With r2SCAN+rVV10, we obtain for the band of the Hf-Cl stretch of Cl bonded to Hf (one mode per cell) at the reacting site before the step HfCl3* → HfCl2* + Cl* (earlier: HfCl4 dissociates at its bond to Cl) on adsorbate-free (-111) face of monoclinic-phase HfO2 (computational cell 1.3 nm² in area) (remark: not checked against measurements) an infrared band strength per cell for out-of-plane polarisation of 34 km/mol. With rev-vdW-DF2, we obtain for the band of the Si-H stretch of SiH bonded to Ge and two Si (one mode per cell) at the reacting site after the step H* + H* → H2(g) (at two bonded surface atoms (Ge-H and Ge-H)) on hydrogen-covered silicon (110) (computational cell 1.3 nm² in area) (remark: not checked against measurements; the product may have lower forms) an infrared band strength per cell for out-of-plane polarisation of 10 km/mol.